At the r2SCAN level, an O atom (bonded to 2 Ga and 1 Zn; 3.55 Å from the defect) at an O vacancy (charge 0; the missing O was bonded to 1 In and 2 Ga; nearest metals Ga at 1.6 Å, Ga at 1.6 Å, In at 2.7 Å, Ga at 3.2 Å and Zn at 3.3 Å) in a-InGaZnO (In:Ga:Zn = 2:1:2) (remark: not checked against measurements; a learned potential made the glass; with the core hole its sign may differ) shows an O 1s binding energy shift in the initial-state approximation, relative to the O mean in the pristine film of -0.20 eV and an initial-state ΔBE(O 1s) vs. the same atom without the defect of 0.15 eV.

According to B2GP-PLYP-D3(BJ)//ωB97X-D3(BJ), gaseous CF3CH2OCF2CHF2 (name: 1,1,2,2-tetrafluoroethyl 2,2,2-trifluoroethyl ether) (remark: not checked against measurements) has an electron affinity (adiabatic, anion in loosely held pieces) of 0.92 eV and a VDE (fragmented anion, loosely held together) of 5.51 eV.

According to r2SCAN+rVV10, Sn(NMe2)4 adsorbed on bare Ge(100), with buckled dimers (p(2×2)) (coverage 0.78 per nm², intact) (remark: at best metastable, as a reacted form is lower in r2SCAN+rVV10) has a shortest bond length between an N atom of the adsorbate and an Ge atom of the surface of 2.05 Å, a largest Δd(Sn-N) on adsorption of 0.201 Å, a largest Δd(C-N) on adsorption of 0.027 Å and a largest Δd(C-H) on adsorption of -0.013 Å.

According to r2SCAN, a Zn atom (bonded to 4 O; 3.62 Å from the defect) at interstitial H (charge +1; as a hydroxyl; nearest metals Ga at 2.4 Å, Zn at 2.6 Å, In at 2.6 Å, Ga at 3.1 Å and Ga at 3.5 Å) in a-InGaZnO (In:Ga:Zn = 1:1:4) (remark: not checked against measurements; a learned potential made the glass; without the cell's charged background, about 0.2 eV higher per unit of positive charge; with the core hole its sign may differ) has a Zn 1s binding energy shift in the initial-state approximation, relative to the Zn mean in the pristine film of 0.33 eV and an initial-state ΔBE(Zn 1s) vs. the same atom without the defect of 0.03 eV.

At the optB88-vdW//rev-vdW-DF2 level, the reaction CH₂CHCH₂* + O* → CH₂CHCH* + OH* on the Ru(0001) surface (remark: not checked against measurements) shows a Δ_rE for separately adsorbed species of 0.45 eV.

At the rev-vdW-DF2//r2SCAN+rVV10 level, the etch step (*Ge)(*GeH)(*Si)SiF + HF(g) → (*Ge)(*GeH)SiF2 + *SiH (HF breaking the Si-Si back bond) on Si0.5Ge0.5(100)-(2×1), with one H on each dimer atom (at the Si that starts bonded to F at 1.61, Si at 2.36, Ge at 2.40 and Ge at 2.46 Å, whose 2.36 Å bond breaks, 1.22 nm² cell) (remark: r2SCAN+rVV10 missed its lab check on barriers; one random arrangement of the alloy) shows a reaction barrier measured from the adsorbed initial state of 1.49 eV, a saddle-point energy relative to the separated-reactant asymptote of 1.14 eV and a backward activation energy E_a,b of 1.98 eV.

At the RPBE//r2SCAN+rVV10 level, the etch step (*N)2(*NH)SiF + H2O(g) → (*N)2SiF(OH)···*NH2 (H2O adding across the Si-N back bond (to *NH); biaxially strained by -4%) on β-Si3N4(0001) with 6.0 NH2 and 6.0 NH per nm² (1.38 nm² cell) (remark: not checked against measurements) shows a binding energy of the reactant to the surface (negative if bound) of -0.15 eV and a reaction energy from separated reactants to product of 1.39 eV.

According to ωB97X-D3(BJ), gaseous CuBr2 (name: copper dibromide) has a harmonic vibrational wavenumber (mode 1 of 4, in increasing order) of 22 cm^-1, a harmonic vibrational wavenumber (mode 2 of 4, in increasing order) of 46 cm^-1, a harmonic vibrational wavenumber (mode 3 of 4, in increasing order) of 222 cm^-1 and a harmonic vibrational wavenumber (mode 4 of 4, in increasing order) of 405 cm^-1.

At the HSE06 (relaxed in HSE06) level, H interstitial in an amorphous In-Ga mixed oxide (In:Ga = 3:1 by moles of metal) (180-atom sample no. 2, Fermi level at the conduction band minimum, against ½H2) (remark: a learned potential made the glass; the activation energy is too high, to judge by measurements) shows a sum of the lowest formation energy and the long-range migration barrier, charge +1 of -0.09 eV.

At the B2GP-PLYP-D3(BJ)//ωB97X-D3(BJ) level, the gas-phase dissociation FeCp(SiH3)(CO)2 → Fe(SiH3)(CO)2 + Cp (remark: not checked against measurements; the double hybrid and the other functionals disagree; a ground state's spin is unsure) shows a BDE at 0 K of 5.23 eV.

At the transition-state theory on r2SCAN+rVV10 level, the reaction MoOF4 → MoOF3* + F* at a full inhibitor layer of (dimethylamino)trimethylsilane (bound by SiMe3(NMe2) + H* → SiC3H9* + C2H7N; 2.8 per nm²) on amorphous SiO2 with 4.1 OH per nm² (1.45 nm² cell, gas at 10 Pa) (remark: not checked against measurements; a product has no bond to the surface, and might desorb; an unconfirmed saddle; one patch of a glass that a learned potential made; the product can fall back, so it assumes a further step that takes 1 s; the slab has a lower form; with estimated vibrations) shows a log10 of the net turnover frequency in s⁻¹ at 250 °C, neglecting competing reactions of -7.5, a log10 of the net turnover frequency in s⁻¹ at 400 °C, neglecting competing reactions of -8.9 and a log10 of the net turnover frequency in s⁻¹ at 550 °C, neglecting competing reactions of -9.8.

At the RPBE-D3//r2SCAN+rVV10 level, acetylacetone (enol) adsorbed on Si(100)-(2×1), with one H on each dimer atom (coverage 0.85 per nm², reacted: C5H9O2 (with H from the surface, on Si)) (remark: not checked against measurements; other products may be lower) shows an energy of reactive adsorption from the gas phase, negative for exothermic adsorption of -0.87 eV.